Calculated properties

Within r²SCAN, ErMgPd [P-62m] is found to have an ω_p of 3.38 eV, an rms Fermi velocity ⟨v_F²⟩^(1/2) of 3.47 ×10⁵ m/s, a ρ_0 × λ of 17.4 ×10⁻¹⁶ Ω m², a smallest principal plasma frequency of 2.75 eV, a highest plasma frequency ω_p in any direction of 4.38 eV and a resistivity–mean free path product along the best axis of 10.2 ×10⁻¹⁶ Ω m².

TiNiPt3 [C2/m] was studied in r²SCAN, where its ω_p equals 3.37 eV, its rms Fermi velocity ⟨v_F²⟩^(1/2) equals 2.83 ×10⁵ m/s, its ρ_0 × λ equals 14.7 ×10⁻¹⁶ Ω m², its smallest principal plasma frequency equals 2.85 eV, its highest plasma frequency ω_p in any direction equals 3.67 eV and its resistivity–mean free path product along the best axis equals 12.4 ×10⁻¹⁶ Ω m².